crystal, symmetry, functional, other spins edge below the valence band top [eV], other spins edge above the conduction band bottom [eV]
BaInNpBr6, "P-31c, No. 163", r²SCAN+U, 0.33, 0.74